Calculated properties

NiHgO₄ (Amm2, #38) | rev-vdW-DF2 | net magnetic moment μ: 0.04 μ_B/atom
MgMnAs₂ (R3m, #160) | LDA | net magnetic moment μ: 0.62 μ_B/atom